{"compound": "Ni2Al3", "space_group": "P-3m1", "system": "C at an interstitial site, secondary low-energy site, 5-fold Al coordination of C, distorted Ni sublattice, 0.71 Å off the nearest ideal Ni site", "method": "r2SCAN", "nearest C–Al separation [Å]": 1.96}